Computed values

tetragonal Pb3SnS4 (P4/mmm), neutral sulfur vacancy (next to 5 Pb and 1 Sn), 32-atom cell, from the pure elements
functional: MACE-MPA-0 (machine-learned potential)
formation energy: 1.9 eV

tetragonal Ba2SrTi3O9 (P4mm), neutral titanium vacancy (site 3 of 3), 30-atom cell, from the pure elements
functional: SevenNet-0 (machine-learned potential)
formation energy: 13.6 eV